Calculated properties

Within binary-encounter-Bethe (BEB) theory on G0W0 levels//ωB97X-D3(BJ), gaseous HfCpCl2 (name: dichloro(cyclopentadienyl)hafnium) (remark: not checked against measurements) is found to have a total electron-impact ionization cross section at 50 eV of 22.4 Å², a total electron-impact ionization cross section at 70 eV of 23.3 Å², a total electron-impact ionization cross section at 100 eV of 22.3 Å², a total electron-impact ionization cross section at 200 eV of 17.3 Å², a total electron-impact ionization cross section at 500 eV of 9.97 Å² and a total electron-impact ionization cross section at 1000 eV of 6.00 Å².

an isolated slab with 6 metal-atom layers built from bulk ferroelectric Pca21 Hf₀.₅Zr₀.₅O₂ in the (100) orientation (polar axis c, Hf and Zr in alternate planes, 1×2 cell, bare, doped with 1 Ba for Hf and 1 O vacancy per 51 Å² cell, dopants in the second cation layer at the face with the lower vacuum level before doping) was studied in r2SCAN+rVV10 (remark: not checked against measurements; includes a lasting rearrangement of the host), where its solution energy (taking up rock-salt BaO and giving off monoclinic HfO2) equals 0.859 eV per Ba and its change on doping in the vacuum-level step (face with the higher vacuum level before doping minus face with the lower vacuum level before doping) equals 0.32 eV.